First-principles data

| compound | space group | theory | width of the photon-energy range with hyperbolic dispersion [eV] | average imaginary part of the interband relative permittivity (800–2500 nm) |
|---|---|---|---|---|
| Ca2Cu4AgGe3 | P-4m2 | r2SCAN | 0.00 | 32 |
| PdPt6B3 | P1, triclinic | r2SCAN | 0.00 | 49 |
| BaAgAu2Ga | I-4m2, tetragonal | r2SCAN | 0.00 | 33 |
| Y4ZrRh5 | P4/mmm, tetragonal | r2SCAN | 0.00 | 32 |